Computed values

- near-interface O vacancy in polar-face SiO2/4H-SiC interface model 4, 3.3 Å into the amorphous SiO2 from interface 1, the Si face, (0001), of 4H-SiC against SiO2, total charge 0, reaction: Si-Si + a free H atom → Si• + H-Si, or a bridge of H: r2SCAN+rVV10 (remark: one path at one site in one model; may include a change elsewhere in the stack; not checked against measurements) ΔE = E_final − E_initial -2.16 eV